r2SCAN meta-GGA predicts that the (10-12) surface plane of Co-Os compound CoOs3 (#187) has a surface energy of 3.32 J/m2.
r2SCAN meta-GGA predicts that the (001) surface plane of BaCaCoN2 (barium calcium cobalt nitride) (#12) has a surface energy of 0.47 J/m2.
r2SCAN meta-GGA gives the (011) surface plane of ZrMoN2 (zirconium molybdenum nitride) (#62) a surface energy of 2.14 J/m2.
r2SCAN meta-GGA gives the (100) surface of TcCuAl2 (P4/mmm) a surface energy of 2.06 J/m2.
r2SCAN+rVV10 gives the (110) surface plane of Ag2HgSiTe3Se (#8) a surface energy of 0.36 J/m2.
r2SCAN+rVV10 gives the (116) surface of CaPt2In7 (I4/mmm) a surface energy of 1.00 J/m2.
r2SCAN+rVV10 predicts that the (311) surface plane of NaCl-type SnSe has a surface energy of 0.35 J/m2.
r2SCAN meta-GGA gives the (110) surface plane of LaSiAs3 (#33) (remark: perhaps lowered by a distortion) a surface energy of 0.60 J/m2.